| Compound | Space group | System | Functional | Remark | Result |
|---|---|---|---|---|---|
| indium zinc oxide (amorphous, 1 In per 3 Zn) | - | In atom (neighbours O at 2.05, 2.13, 2.22, 2.23, 2.28 and 2.44 Å; nearest metal In at 3.20 Å; 2.62 Å from the defect) at interstitial H (charge +1; as a hydroxyl; nearest metals Zn at 2.4 Å, In at 2.5 Å, Zn at 2.5 Å, In at 2.6 Å and Zn at 3.0 Å) | r²SCAN | such values missed their lab check, which had only other elements; a learned potential made the glass | ¹¹⁵In quadrupolar coupling constant C_Q 272 MHz; η_Q 0.69 |
| Al3Ti | I4/mmm, #139 | beryllium at the aluminum position, most stable of the symmetry-inequivalent sites | RPBE on r2SCAN geometries | not checked against measurements | solution energy of Be relative to bulk Be and bulk Al 0.92 eV |
| β-Si3N4(10-10) with NH2 and NH coverages of 4.5 and 4.5 nm⁻² | - | band of the bend of NH bonded to Hf and Si (one mode per cell) at the reacting site after the step N-H* + Hf(NMe2)4 → N-Hf(NMe2)3* + HNMe2, computational cell 1.3 nm² in area | r2SCAN+rVV10 | such values missed their lab check in r2SCAN+rVV10; the product may have lower forms | harmonic frequency 1016 cm⁻¹ |
| Si(100)-(2×1), with one Cl on each dimer atom | - | etch step (*Si)2SnCl2 + Cl2(g) → (*Si)SnCl3 + *SiCl (Cl2 breaking the Sn-Si back bond; once the site has reacted with 1 Cl2; Sn in place of the reacting Si atom), 1.18 nm² cell | r2SCAN+rVV10 | includes the strain of a crowded layer; its k-points omit Γ, so the gap may be too wide | slab HOMO energy vs. vacuum before the reaction step -6.19 eV; LUMO level of the slab before the etch step (E_vac = 0) -4.85 eV |
| clean (110) facet of RuAl | - | ordered monolayer of the phosphonic acid C6H7O3P (R-PO(OH)2 → RPO3* + H2, R = phenyl), 3.19 × 10¹⁴ molecules/cm², 2 per cell | rev-vdW-DF2 | r2SCAN+rVV10's magnetism here may be an artefact; the molecules pull a cation off the surface, and may etch it | average number of bonds anchoring the adsorbate to the surface 3.5 per molecule; mean bond length between adsorbate O and surface Al 1.84 Å; distance from the adsorbed molecule's O to the surface Ru it is bonded to 2.23 Å |
| H3PO4-facilitated water attack on cluster-modeled SiGe (SiH2(GeH3)-OH) with Si-O bond rupture in an aqueous medium | - | with 3 extra explicit water molecules and 1 M etchant, via an associative route | r2SCAN-D4/SMD//B3LYP-D4 | this method missed its lab check; in ωB97M-V/SMD it lies below a neighboring minimum, so is no barrier from that side | relative Gibbs energy of TS1 (Si-O bond forming and H transfer, 25 °C, separated reactants taken as zero) 44.0 kJ mol⁻¹; free-energy change from the separated reactants to the second transition state (Si–O bond scission accompanied by hydrogen transfer) at 25 °C 52.5 kJ mol⁻¹ |
| Mg adatom on Al(110) | - | - | transition-state theory on r2SCAN+rVV10 | this method missed its lab check on barriers | surface-diffusion hop rate per path, lowest-barrier direction, 25 °C 7e+06 s⁻¹; surface-diffusion hop rate per path, lowest-barrier direction, 100 °C 1e+08 s⁻¹; surface-diffusion hop rate per path, lowest-barrier direction, 250 °C 2e+09 s⁻¹; surface-diffusion hop rate per path, lowest-barrier direction, 400 °C 1.1e+10 s⁻¹ |
| homogeneous gas reaction in which CuCl oxidatively adds HBr to afford CuHBrCl | - | - | ωB97X-D3(BJ) | - | entropy of activation at 298 K and 1 bar relative to the separated reactants on the triplet path -97.0 J/(mol K); ZPE correction to ΔH‡ (triplet surface, relative to separated reactants) -2.7 kJ mol⁻¹ |
| O vacancy near the interface of HfO2/SiO2 on Si(001) (model 2) | - | 2.0 Å into the amorphous HfO2 from interface 3, the second interface of SiO2 with HfO2, at a site bonded to 3 Hf, Fermi level at the VBM of Si, against O2 molecules | r²SCAN | one site in one model; not checked against measurements | defect formation energy in charge state 0 6.73 eV |
| amorphous HfO2 with 6.7 OH per nm² | - | O atom (bonded to C; one of 2 alike) of intact adsorbed Co(CO)3(NO), coverage 0.84 per nm² | r2SCAN ΔSCF on r2SCAN+rVV10 geometries | its lab check passed, but had no case like this; one small patch, and a learned potential made the glass; less sure, as electrons probably drifted into a level that the hole pulls down | O 1s binding energy (referenced to the vacuum level of the adsorbate-free surface, calibrated to one measured line) 539.07 eV; O 1s binding energy shift relative to the substrate peak 4.72 eV; relaxation contribution to the O 1s chemical shift with respect to the substrate peak 0.89 eV |
| a-In–Ga–Zn–O with cation ratio In:Ga:Zn = 1:3:6 | - | Ga atom (neighbours O at 1.80, 1.80 and 1.83 Å; H at 1.69 Å; nearest metal Ga at 3.04 Å; 1.69 Å from the defect) at an O vacancy holding two H (charge +2; as one H on metal and a hydroxyl; the missing O was bonded to 2 Ga and 1 Zn; nearest metals Ga at 1.8 Å, Ga at 1.9 Å, Zn at 2.6 Å, Zn at 3.2 Å and Ga at 3.4 Å) | LAK ΔSCF on r2SCAN geometries | not checked against measurements; a learned potential made the glass; without the cell's charged background, about 0.2 eV higher per unit of positive charge | E_B(Ga 2p) − ⟨E_B(Ga 2p, defect-free film)⟩ 0.18 eV |
| reaction Rh(Me-amd)(CO)2* → Rh(Me-amd)(CO)* + CO* on Rh(111) precovered with 7.6 CO per nm² | - | 1.57 nm² cell, Me-amd: N,N'-dimethylacetamidinate | optB88-vdW//rev-vdW-DF2 | the same calculation in rev-vdW-DF2 missed its lab check on clean surfaces' barriers; any barrier to entering the layer is left out; the top lies below the separated reactants or products | E_TS − E(gas-phase reactant) -2.63 eV |
| substitutional Ga on one Al site 5.7 Å below the Al-terminated NiAl(100) surface | - | - | r2SCAN+rVV10 on rescaled rev-vdW-DF2 geometries | the same calculation in rev-vdW-DF2 missed its lab check on pure metals; the clean slab may be magnetic | ΔE_sub (Ga from GaH3(g) − 3/2 H2(g), Al to Al(s)) -0.97 eV |
| a-SiO_x with x = 1.75 (simulation cell: Si40O70) | - | one HF molecule, lowest-energy site in one cell, centered 2.53 Å from the nearest atom of the pristine glass, shortest contact H–O 1.64 Å | PBE0-D3(BJ) on r2SCAN+rVV10 geometries | not checked against measurements; the glass is a bond-switching model | insertion energy (from the gas phase, negative when bound) -0.48 eV |
| pristine Cu(110) | - | ordered monolayer of the phosphonic acid C4H11O3P (R-PO(OH)2 → RPO3H* + ½ H2, R = butyl), 4.46 × 10¹⁴ molecules/cm², 2 per cell | r2SCAN+rVV10 on rev-vdW-DF2 geometries | not checked against measurements; a thicker slab binds a little more weakly | energy change per molecule on reaction of the gas with the uncoated surface (negative if energy is released) -2.62 eV |
| initially unpassivated palladium (111) surface with oxygen adsorbed to an areal density of 7.6 atoms/nm² | - | reaction 1/2 O2(g) → O(surface), periodic surface cell, 0.79 nm² in area | r2SCAN+rVV10 | this method missed its lab check; a rebuilt layer, which a real surface needn't reach; its electronic state is in doubt; r2SCAN+rVV10's magnetism here may be an artefact | average reaction energy from zero to this coverage -1.11 eV; mean reaction energy between 5.1 nm⁻² and this coverage -0.70 eV |